A (0001) thin film of Cu2Sn3 intermetallic (thickness ≈ 13 Å) was studied in HSE06 hybrid DFT, where its work function equals 4.2 eV.